First-principles data

a-Ga-Zn-O (cation ratio Ga:Zn = 1:2), Zn atom (bonded to 3 O; to 4 O without the defect; 2.40 Å from the defect) at an O vacancy with one H 3.8 Å away (charge -1; as H on metal; the missing O was bonded to 2 Ga and 1 Zn; the metals nearest to the vacant site are Zn at 1.7 Å, Ga at 1.8 Å, Zn at 2.1 Å, Zn at 2.4 Å and Zn at 2.8 Å) | HSE06 on r²SCAN geometries (remark: such values missed their lab check; a learned potential made the glass; metals trap two of the electrons, and in HSE06 such forms are almost never as stable as charge +1) | QCC C_Q for Zn-67: 47.3 MHz
clean monoclinic HfO2(-111) surface, F atom (in F3S; bonded to S, and to Hf of the surface; F-S 1.82 Å, F-surface Hf 2.25 Å) of reacted SF4 (split into F3S (on Hf and O) and F (on Hf)), coverage 0.76 per nm² | r²SCAN ΔSCF on r²SCAN+rVV10 geometries (remark: not checked against measurements; other products may be lower) | E_B(F 1s) minus mean E_B of the 4 F bonded to S in gaseous SF4: -2.80 eV | initial-state contribution to the F 1s XPS shift relative to F bonded to S in the isolated SF4 molecule, averaged over 4 such atoms: -0.61 eV | final-state (screening) contribution to the F 1s binding-energy shift relative to F bonded to S in gaseous SF4, averaged over 4 such atoms: -2.19 eV